VSbO5 (space group Amm2) | LDA (remark: doubtful) | electron effective mass: 0.37 m0
cassiterite (O2Sn), uniaxial strain ε = +0.75% along [001] | CHGNet 0.3.0+D3(BJ) (machine-learned potential) | strain-induced change in total energy: 0.454 meV/atom | uniaxial stress (tension positive): 1.579 GPa
Hg2SeTe (space group No. 156) | PBE (remark: without LO-TO splitting) | maximum zone-center phonon frequency (no LO-TO splitting): 147 cm-1
AlAs2B (space group No. 187) | PBE0 | calculated energy gap: 0.00 eV